Computed values

| Crystal | Symmetry | System | Method | Remark | Result |
|---|---|---|---|---|---|
| CrInO2 | R-3m | chromium-site magnesium, 1 of 7 replaced | r2SCAN meta-GGA | doubtful: the moment doesn't fit the electron count, so bands are partly filled on this k-mesh | net spin moment of the cell 17.35 μB; largest spin moment on one atom 2.522 μB |
| CrS2 | R3m | sheet, 2 layers | DFT-LDA | - | cleavage energy 0.2 J/m² |